Computed values

Formula & System & Method & Remark & Result \\
\hline
gas-phase dissociation BCl3(py) → BCl3 + pyridine & py: pyridine & PBE0-D3(BJ)//ωB97X-D3(BJ) & not checked against measurements & D_0 1.17 eV \\
acetic acid adsorbed on bare TiN(111), ending in Ti & molecular adsorbate, areal density 1.08 nm⁻² & rev-vdW-DF2 & the program warned about an electronic state; may include a change of the slab's magnetic state; at best metastable, as a reacted form is lower in r2SCAN+rVV10 & shortest adsorbate–surface C–Ti distance 2.15 Å \\
a-InGaZnO$_4$ obtained at a quenching rate of 3 K ps⁻¹ & In atom (neighbours O at 2.05, 2.14, 2.29 and 2.41 Å; nearest metal Ga at 3.03 Å; 2.38 Å from the defect) with the most spin in its sphere at an O vacancy holding one H (charge 0; as H on metal; the missing O was bonded to 2 In, 1 Ga and 1 Zn; nearest metals In at 1.6 Å, Ga at 2.3 Å, Zn at 2.3 Å, In at 2.4 Å and Ga at 3.4 Å) & r2SCAN & not checked against measurements; a learned potential made the glass; it may ionize in a larger cell; this method's Ga and In couplings were 30 to 70% too small in two measured radicals; the isotropic part lacks core polarization; this form is never the stable one in HSE06 & ¹¹⁵In Fermi contact hyperfine coupling 7256 MHz; smallest-magnitude eigenvalue of the In-115 hyperfine matrix 7154 MHz; middle eigenvalue of the In-115 hyperfine matrix (ordered by magnitude) 7156 MHz; ¹¹⁵In hyperfine coupling tensor principal component (largest in magnitude) 7457 MHz \\
alpha-Si$_3$N$_4$ & phosphorus replacing nitrogen, 6c site, 3-fold coordinated by silicon, average site–Si distance 1.73 Å & HSE06 & - & minimum P–Si interatomic distance in charge state -2 2.08 Å; off-center displacement of P (charge state -2) 0.51 Å \\
WC-type NbN & crystal structure from r2SCAN & LAK & - & ρ₀λ product along a (constant mean free path approximation) 117 ×10⁻¹⁶ Ω m²; resistivity–mean free path product for transport along c, constant-λ approximation 188 ×10⁻¹⁶ Ω m²; ρ·λ (constant-MFP model, with ρ taken as 3/Tr σ) 134 ×10⁻¹⁶ Ω m² \\
clean Cu(111) surface & reaction Ru(EtCp)2 → C14H17Ru* + H* (by C-H scission; Ru(EtCp)2 = bis(ethylcyclopentadienyl)ruthenium) at a full inhibitor layer of methanethiol (bound by MeSH → CH3S* + ½ H2; 6.1 per nm²), 1.48 nm² supercell & r2SCAN+rVV10 & an unconfirmed saddle & Bader net atomic charge of the reacting C at the saddle point -0.27 e; Bader net atomic charge of the reacting H at the saddle point -0.06 e \\
the gas-phase dissociation TeH(NMe2)⁻ (in loosely held pieces) → TeH⁻ + NMe2 & - & ωB97M-V//ωB97X-D3(BJ) & not checked against measurements & 0 K dissociation energy 0.31 eV \\
diamond (C) & aluminum interstitial, charge state -1, free-carrier scattering neglected & HSE06 (partly with r2SCAN force constants) + T-matrix and Boltzmann transport & the same calculation in r2SCAN missed its lab check on dopants that give free carriers; from a small supercell, whose images affect the defect strongly & defect density threshold for 10% suppression of κ$_{ph}$ at room temperature 9.9e+17 per cm³; defect density threshold for 50% suppression of κ$_{ph}$ at room temperature 1.3e+19 per cm³ \\